DFT results

We ran RPBE on B2H6 on clean C54-TiSi2(001) (molecularly adsorbed at 0.64 per nm²) (remark: the thin slab distorts; the surface is metastable, as it has a lower form; at best metastable, as a reacted form is lower in r2SCAN+rVV10) and found that its shortest bond from adsorbate B to surface Ti is 2.46 Å.